Calculated properties

When InGaAl2N4 (#6) (biaxially strained by +2% in the (001) plane) is calculated with GGA-PBE, the volume is 12 A^3/atom.